Na2Pd2PtS4 (Immm) by r²SCAN+rVV10 => crystallographic density Dx 5.89 g/cm3, cohesive energy 4.06 eV atom⁻¹
hexagonal lanthanum orthovanadate (LaVO4) (No. 181) by DFT (r2SCAN) => crystallographic density Dx 3.93 g/cm3, cohesive energy 6.55 eV atom⁻¹
triclinic AgCo(SO4)2 (No. 2) by r²SCAN+U => E_f -1.3 eV atom⁻¹
orthorhombic ThMnNi4 (No. 65) by DFT (r2SCAN) => highest magnetic moment on any atom 3.48 μ_B, saturation magnetic polarisation Js 0.62 T, unsigned degree of spin polarisation at EF 29 %, FM stabilisation energy against the most favourable competing order 59.9 meV per magnetic atom